Simulation summary

orthorhombic Sb2S3, point defect C_i | r2SCAN+rVV10 | Bader charge of the C atom (defect charge +4) -0.58 e | Bader charge of the C atom (defect charge +2) -0.49 e | Bader charge of the C atom (defect charge -2) -1.13 e